DFT-HSE06 run on MgHgZn2Se4 (I-42m) finished: electronic contribution to the dielectric constant = 6.12, refractive index n = 2.47, optical birefringence = 0.015, optical reflectivity at photon energies below Eg = 0.180, αel = 29.9 Å³ per formula unit
DFT-r2SCAN run on Ca2Al2SiO7 (P21) finished: electronic contribution to the dielectric constant = 2.83, ionic part of the relative permittivity = 6.54, refractive index n = 1.68, optical birefringence = 0.009, optical reflectivity at photon energies below Eg = 0.065, αel = 13.5 Å³ per formula unit [experiment: Ca2Al2SiO7 (gehlenite, P-421m): refractive index = 1.669 (at 589 nm), size of the birefringence = 0.011 (at 589 nm, approximate value)]
DFT-HSE06 run on Bi2InNbO7 (Imma) finished: electronic contribution to the dielectric constant = 5.85, refractive index n = 2.42, optical birefringence = 0.072, optical reflectivity at photon energies below Eg = 0.172, αel = 22.3 Å³ per formula unit
DFT-r2SCAN run on InGe2NbO8 (I-4m2) finished: electronic contribution to the dielectric constant = 4.55, ionic part of the relative permittivity = 12.0, refractive index n = 2.13, optical birefringence = 0.120, optical reflectivity at photon energies below Eg = 0.131, αel = 17.7 Å³ per formula unit
DFT-HSE06 run on half-Heusler ZrIrAs (F-43m) finished: electronic contribution to the dielectric constant = 15.0, refractive index n = 3.87, optical birefringence = 0.000, optical reflectivity at photon energies below Eg = 0.347, αel = 11.3 Å³ per formula unit
r²SCAN and PBEsol+U run on BiRuO4 (P21/c) finished: electronic contribution to the dielectric constant = 18.1, ionic part of the relative permittivity = 59.7, refractive index n = 4.25, optical birefringence = 0.815, optical reflectivity at photon energies below Eg = 0.383, αel = 15.4 Å³ per formula unit
DFT-HSE06 run on CoSO4·H2O (C2/c) finished: electronic contribution to the dielectric constant = 2.68, refractive index n = 1.64, optical birefringence = 0.079, optical reflectivity at photon energies below Eg = 0.058, αel = 7.60 Å³ per formula unit [experiment: refractive index = 1.639 (at 589 nm, single value)]
DFT-r2SCAN run on Ga2GeS (I-42d) finished: electronic contribution to the dielectric constant = 11.1, ionic part of the relative permittivity = 4.17, refractive index n = 3.33, optical birefringence = 0.153, optical reflectivity at photon energies below Eg = 0.290, αel = 16.2 Å³ per formula unit
r²SCAN and r²SCAN+rVV10 run on praseodymium oxyiodide (PrOI) (P4/nmm) finished: electronic contribution to the dielectric constant = 4.50, ionic part of the relative permittivity = 6.09, refractive index n = 2.12, optical birefringence = 0.150, optical reflectivity at photon energies below Eg = 0.129, αel = 9.98 Å³ per formula unit
DFT-HSE06 run on BaMnGaF7 (C2/c) finished: electronic contribution to the dielectric constant = 2.31, refractive index n = 1.52, optical birefringence = 0.007, optical reflectivity at photon energies below Eg = 0.042, αel = 9.65 Å³ per formula unit
r²SCAN+U and HSE06 run on CsMoP2O7 (P21/c) finished: electronic contribution to the dielectric constant = 2.81, ionic part of the relative permittivity = 3.16, refractive index n = 1.68, optical birefringence = 0.020, optical reflectivity at photon energies below Eg = 0.064, αel = 15.0 Å³ per formula unit
DFT-HSE06 run on NaYNiWO6 (P21) finished: electronic contribution to the dielectric constant = 4.28, refractive index n = 2.07, optical birefringence = 0.059, optical reflectivity at photon energies below Eg = 0.121, αel = 14.1 Å³ per formula unit
DFT-HSE06 run on B8O (Cm) finished: electronic contribution to the dielectric constant = 6.07, refractive index n = 2.46, optical birefringence = 0.026, optical reflectivity at photon energies below Eg = 0.179, αel = 9.94 Å³ per formula unit
DFT-r2SCAN run on Li2TeS3 (P21/c) finished: electronic contribution to the dielectric constant = 6.88, ionic part of the relative permittivity = 8.62, refractive index n = 2.62, optical birefringence = 0.367, optical reflectivity at photon energies below Eg = 0.201, αel = 19.6 Å³ per formula unit
DFT-HSE06 run on Ba2Bi2O2Te3 (C2/m) finished: electronic contribution to the dielectric constant = 10.2, refractive index n = 3.19, optical birefringence = 1.415, optical reflectivity at photon energies below Eg = 0.273, αel = 48.5 Å³ per formula unit
DFT-HSE06 run on CuScZrS4 (Imma) finished: electronic contribution to the dielectric constant = 8.21, refractive index n = 2.87, optical birefringence = 0.016, optical reflectivity at photon energies below Eg = 0.233, αel = 23.9 Å³ per formula unit
DFT-HSE06 run on Ag4ZrS4 (I-42m) finished: electronic contribution to the dielectric constant = 5.76, refractive index n = 2.40, optical birefringence = 0.088, optical reflectivity at photon energies below Eg = 0.169, αel = 30.5 Å³ per formula unit
r²SCAN+U and HSE06 run on MnW(PO4)2 (P21/m) finished: electronic contribution to the dielectric constant = 3.21, ionic part of the relative permittivity = 4.08, refractive index n = 1.79, optical birefringence = 0.057, optical reflectivity at photon energies below Eg = 0.081, αel = 14.9 Å³ per formula unit
DFT-r2SCAN run on Ca2ZrS4 (Pbam) finished: electronic contribution to the dielectric constant = 6.01, ionic part of the relative permittivity = 30.6, refractive index n = 2.45, optical birefringence = 0.220, optical reflectivity at photon energies below Eg = 0.177, αel = 23.9 Å³ per formula unit
DFT-HSE06 run on alpha-strontium metasilicate (C2/c) finished: electronic contribution to the dielectric constant = 2.56, refractive index n = 1.60, optical birefringence = 0.036, optical reflectivity at photon energies below Eg = 0.053, αel = 6.09 Å³ per formula unit [experiment: refractive index = 1.599 (at 589 nm, in the basal plane)]
DFT-r2SCAN run on Ba2InO3Br (P4/nmm) finished: electronic contribution to the dielectric constant = 3.97, ionic part of the relative permittivity = 15.7, refractive index n = 1.99, optical birefringence = 0.010, optical reflectivity at photon energies below Eg = 0.110, αel = 16.8 Å³ per formula unit
DFT-HSE06 run on SrLa4Si3O13 (P63) finished: electronic contribution to the dielectric constant = 3.35, refractive index n = 1.83, optical birefringence = 0.020, optical reflectivity at photon energies below Eg = 0.086, αel = 31.0 Å³ per formula unit [experiment: SrLa4Si3O13 (P63/m): refractive index = 1.792 (single crystal, in the basal plane, Nd-doped laser crystal)]
DFT-r2SCAN run on Na5TbMo4O16 (I41/a) finished: electronic contribution to the dielectric constant = 3.13, ionic part of the relative permittivity = 4.50, refractive index n = 1.77, optical birefringence = 0.015, optical reflectivity at photon energies below Eg = 0.077, αel = 36.5 Å³ per formula unit
DFT-r2SCAN run on GeB4O7 (Pmn21) finished: electronic contribution to the dielectric constant = 3.52, ionic part of the relative permittivity = 7.04, refractive index n = 1.88, optical birefringence = 0.046, optical reflectivity at photon energies below Eg = 0.093, αel = 10.8 Å³ per formula unit